Computed values

HSE06 gives Hf-site Tc in baddeleyite-type hafnium(IV) oxide (net spin 1 μB at charge +2 and 2 μB at charge +1) (remark: the host also self-traps holes; such barriers missed their lab check, and real ones can be far lower) a hole capture barrier E_b (classical, CCD, initial charge state q = +1) of 0.00 eV and a Marcus barrier for valence-band hole capture by the +1 charge state of 0.00 eV.